DFT results

CdZnTe2 in Cm, +3% biaxial strain in the (001) plane, other dimensions held
functional: MACE-MPA-0+D3(BJ) (machine-learned potential)
energy relative to the unstrained cell: 16.24 meV/atom
mean in-plane stress, positive in tension: 2.543 GPa

RbOH (rubidium hydroxide) in Cmcm, no. 63, +1% (001) biaxial strain
functional: revPBE
remark: doubtful: it relaxed to a cell whose proportions differ from the given one's by over 8%
energy relative to the unstrained cell: 0.368 meV/atom
mean in-plane stress, positive in tension: 0.258 GPa

GaAl3O6 in R3, +2.25% shear strain between [1-100] and [11-20]
functional: PET-OMat-S+D3(BJ) (machine-learned potential)
energy relative to the unstrained cell: 2.080 meV/atom
shear stress: 3.275 GPa

Mn3Co2Ni7 in P2/m, +1.6% biaxial strain in the (001) plane
functional: MACE-MPA-0 (machine-learned potential)
energy relative to the unstrained cell: 6.576 meV/atom
mean in-plane stress, positive in tension: 5.645 GPa

Y2BiSbO7 in Imma, no. 74, [001]–[010] shear strain: +5.4%
functional: GGA-PBE
energy relative to the unstrained cell: 11.32 meV/atom
shear stress: 4.714 GPa

Sr2HfTiO6 in Amm2, no. 38, [001]–[100] shear strain: +1.5%
functional: SevenNet-0 (machine-learned potential)
energy relative to the unstrained cell: 0.692 meV/atom
shear stress: 1.098 GPa

rutile ferrous fluoride, [110]–[001] shear strain: +1.12%
functional: MACE-MPA-0 (machine-learned potential)
energy relative to the unstrained cell: 0.141 meV/atom
shear stress: 0.315 GPa

SnGeSb2Te5 in Cm, no. 8, -1% (010) biaxial strain
functional: LDA
energy relative to the unstrained cell: 1.855 meV/atom
mean in-plane stress, positive in tension: -0.995 GPa

PHF2 in P212121, no. 19, (001) plane strained biaxially by -2.25%, remaining dimensions unchanged
functional: vdW-DF-cx
energy relative to the unstrained cell: 1.710 meV/atom
mean in-plane stress, positive in tension: -1.069 GPa

PtPd2NiSi4 in Pm, +1.5% biaxial strain in the (001) plane
functional: MACE-MPA-0 (machine-learned potential)
energy relative to the unstrained cell: 4.171 meV/atom
mean in-plane stress, positive in tension: 3.064 GPa

In2Ga4As5Sb in P3m1, no. 156, -2% [11-20] uniaxial strain
functional: GGA-PBEsol
energy relative to the unstrained cell: 2.963 meV/atom
uniaxial stress, positive in tension: -1.753 GPa

tetradymite-type Bi2Se2Te, -0.8% [11-20] uniaxial strain
functional: PET-MAD-S 1.6+D3(BJ) (machine-learned potential)
energy relative to the unstrained cell: 0.284 meV/atom
uniaxial stress, positive in tension: -0.395 GPa

Zn2GeSiN4 in P21, no. 4, +3% (100) biaxial strain
functional: GGA-PBE
energy relative to the unstrained cell: 21.88 meV/atom
mean in-plane stress, positive in tension: 10.20 GPa

CoCuSn2 in P-3m1, no. 164, -1.5% (11-20) biaxial strain
functional: PET-MAD-S 1.6 (machine-learned potential)
energy relative to the unstrained cell: 3.413 meV/atom
mean in-plane stress, positive in tension: -2.057 GPa

Pb2ZrTiO6 in P4mm, +1.6% biaxial strain in the (001) plane
functional: AM05
energy relative to the unstrained cell: 3.451 meV/atom
mean in-plane stress, positive in tension: 2.740 GPa

Pb2HfTiO6 in I4mm, no. 107, -2% (100) biaxial strain
functional: PET-OMAD-S+D3(BJ) (machine-learned potential)
energy relative to the unstrained cell: 8.590 meV/atom
mean in-plane stress, positive in tension: -5.527 GPa

Ta2Nb3N5 in P-6m2, +1.2% biaxial strain in the (0001) plane
functional: SevenNet-l3i5 (machine-learned potential)
energy relative to the unstrained cell: 7.148 meV/atom
mean in-plane stress, positive in tension: 8.427 GPa

Sn (tin) in Imma, no. 74, -1.5% (001) biaxial strain
functional: PET-OMAD-S (machine-learned potential)
remark: doubtful
energy relative to the unstrained cell: 4.683 meV/atom
mean in-plane stress, positive in tension: -1.871 GPa

ordered Ga0.5Al0.5N in Cm, no. 8, -2% (100) biaxial strain
functional: GGA-PBEsol
energy relative to the unstrained cell: 10.54 meV/atom
mean in-plane stress, positive in tension: -7.752 GPa

ordered Ge0.875Si0.125 in P3m1, no. 156, -2.25% strain along [11-20], no Poisson relaxation
functional: PET-OMAD-S (machine-learned potential)
energy relative to the unstrained cell: 4.800 meV/atom
uniaxial stress, positive in tension: -3.080 GPa

RuIr5 in C2/m, -1.2% uniaxial strain along [001]
functional: MACE-MPA-0 (machine-learned potential)
energy relative to the unstrained cell: 4.174 meV/atom
uniaxial stress, positive in tension: -7.849 GPa

ordered AlP0.5As0.5 in R-3m, no. 166, +1% (0001) biaxial strain
functional: MACE-MPA-0 (machine-learned potential)
energy relative to the unstrained cell: 1.600 meV/atom
mean in-plane stress, positive in tension: 1.474 GPa

HfSSe in R3m, +2.4% uniaxial strain along [1-100]
functional: r2SCAN+D3(BJ)
energy relative to the unstrained cell: 5.315 meV/atom
uniaxial stress, positive in tension: 3.107 GPa

CeYCo4Si4 in C2/m, no. 12, -1% (001) biaxial strain
functional: GGA-PBE
energy relative to the unstrained cell: 2.745 meV/atom
mean in-plane stress, positive in tension: -2.941 GPa